| Crystal | Symmetry | Case | Functional | Remark | Result |
|---|---|---|---|---|---|
| Cd5TeSe4 | P3m1 | - | r²SCAN+rVV10 and r²SCAN | signs depend on the cell's orientation | piezoelectric stress coefficient (e15) 0.13 C/m²; piezoelectric stress coefficient (e22) -0.02 C/m²; piezoelectric stress coefficient (e31) 0.15 C/m²; piezoelectric stress coefficient (e33) -0.31 C/m² |
| Cl3 Na1 | Pnma | conduction electrons | HSE06 + spin-orbit coupling | - | Seebeck coefficient at 600 K (doping 1e+18 per cm³) -792 μV/K; Seebeck coefficient at 600 K (doping 1e+19 per cm³) -593 μV/K; Seebeck coefficient at 600 K (doping 1e+20 per cm³) -395 μV/K; Seebeck coefficient at 600 K (doping 1e+21 per cm³) -198 μV/K |
| B1 Na3 O3 | P2₁/c | - | r2SCAN meta-GGA | - | vibrational free energy (50 K) 75 meV/atom; vibrational free energy (100 K) 74 meV/atom; vibrational free energy (200 K) 64 meV/atom; vibrational free energy (298 K) 47 meV/atom; vibrational free energy (600 K) -42 meV/atom; vibrational free energy (1000 K) -212 meV/atom |
| Cu1 Hf1 K1 S3 | Cmcm | 300 K | r2SCAN meta-GGA | - | median speed (heat carriers along the best direction) 1.9 km/s; median lifetime (heat carriers along the best direction) 7.2 ps |
| LuVO4 | Cmcm | electrons | HSE06 + spin-orbit coupling | - | highest power factor over relaxation time (300 K) 4.8 ×10¹⁰ W/(m K² s); highest power factor over relaxation time (600 K) 12 ×10¹⁰ W/(m K² s); highest power factor over relaxation time (900 K) 19 ×10¹⁰ W/(m K² s) |
| Cu2FeSnS4 | I-42m | at 300 K | r2SCAN meta-GGA | - | lattice thermal conductivity (a) 8.7 W/(m K); lattice thermal conductivity (b) 8.7 W/(m K); lattice thermal conductivity (c) 8.8 W/(m K) |
| Ag2 Al1 Ga1 O4 | I4̄ | - | r2SCAN meta-GGA | signs depend on the cell's orientation | piezoelectric strain coefficient (d14) 25.0 pC/N; piezoelectric strain coefficient (d15) 0.5 pC/N; piezoelectric strain coefficient (d31) -5.0 pC/N; piezoelectric strain coefficient (d36) 3.5 pC/N |
| MgB7 | Imma | electrons | r²SCAN + spin-orbit coupling | - | Seebeck coefficient at 900 K (doping 1e+18 per cm³) -690 μV/K; Seebeck coefficient at 900 K (doping 1e+19 per cm³) -492 μV/K; Seebeck coefficient at 900 K (doping 1e+20 per cm³) -294 μV/K; Seebeck coefficient at 900 K (doping 1e+21 per cm³) -102 μV/K |
| Li3NbO4 | Pmn21 | electrons | HSE06 + spin-orbit coupling | The electrons are so heavy that they may hop rather than move in bands, which the calculation assumes | Seebeck coefficient at 300 K (doping 1e+18 per cm³) -728 μV/K; Seebeck coefficient at 300 K (doping 1e+19 per cm³) -530 μV/K; Seebeck coefficient at 300 K (doping 1e+20 per cm³) -333 μV/K; Seebeck coefficient at 300 K (doping 1e+21 per cm³) -150 μV/K |
| B2 Ba1 Rh2 | I4/mmm | - | r2SCAN meta-GGA | - | highest phonon frequency 642 cm-1; mean phonon frequency 287 cm-1; Debye temperature of the mean phonon frequency 550 K; widest phonon gap 107 cm-1; zero point energy 53.3 meV/atom; isochoric specific heat at 298 K 0.281 J/(g K) |
| Mo1 N2 | P6₃/mmc | 600 K | r2SCAN meta-GGA | - | cubic forces at classical thermal displacements percent of harmonic 14; four phonon percent of heat carrying phonons scattering 2; tunnelling percent of conductivity 0.00 |
| Cs2 S3 | Cmc2₁ | hole carriers | HSE06 + spin-orbit coupling | The holes are so heavy that they may hop rather than move in bands, which the calculation assumes | Seebeck coefficient at 900 K (doping 1e+18 per cm³) 787 μV/K; Seebeck coefficient at 900 K (doping 1e+19 per cm³) 589 μV/K; Seebeck coefficient at 900 K (doping 1e+20 per cm³) 390 μV/K; Seebeck coefficient at 900 K (doping 1e+21 per cm³) 188 μV/K |